## Hf-Ti-Mo compound HfTi2Mo in P4/mmm, tetragonal
DFT (r2SCAN) results
resistivity × MFP, worst axis: 11.9 ×10⁻¹⁶ Ω m²

## barium nickel palladium nitride Ba2NiPdN in P4/mmm, tetragonal
DFT (r2SCAN) results
resistivity × MFP, worst axis: 70.3 ×10⁻¹⁶ Ω m²

## Ca2Au3GaGe4 in P-4m2
DFT (r2SCAN) results
resistivity × MFP, worst axis: 48.8 ×10⁻¹⁶ Ω m²

## Y2Rh3Ir3B4 in P2/m
DFT (r2SCAN) results
resistivity × MFP, worst axis: 33.0 ×10⁻¹⁶ Ω m²

## Sr-Ca-Cu-Al compound SrCaCuAl in R3m, rhombohedral
r2SCAN+rVV10 results
resistivity × MFP, worst axis: 18.5 ×10⁻¹⁶ Ω m²
spin polarisation of the current: 20 %

## Ni-Cu-Al compound Ni2CuAl in P4/mmm, tetragonal
DFT (r2SCAN) results
resistivity × MFP, worst axis: 22.7 ×10⁻¹⁶ Ω m²

## Zr-Ti-Au compound ZrTi2Au6 in C2/m, monoclinic
DFT (r2SCAN) results
resistivity × MFP, worst axis: 31.6 ×10⁻¹⁶ Ω m²

## AuSi2As4 in I-42m, tetragonal
DFT (r2SCAN) results
resistivity × MFP, worst axis: 43.5 ×10⁻¹⁶ Ω m²

## strontium bismuth arsenide Sr4BiAs2 in I-42d, tetragonal
r2SCAN+rVV10 results
resistivity × MFP, worst axis: 40.2 ×10⁻¹⁶ Ω m²

## Ti-W-Ga compound Ti8WGa2 in C2/m, monoclinic
DFT (r2SCAN) results
resistivity × MFP, worst axis: 38.8 ×10⁻¹⁶ Ω m²

## Pd-Ag-Al compound Pd2AgAl8 in C2/m, monoclinic
DFT (r2SCAN) results
resistivity × MFP, worst axis: 20.4 ×10⁻¹⁶ Ω m²

## Ta2FePd in P4/mmm
DFT (r2SCAN) results
resistivity × MFP, worst axis: 16.2 ×10⁻¹⁶ Ω m²
spin polarisation of the current: 27 %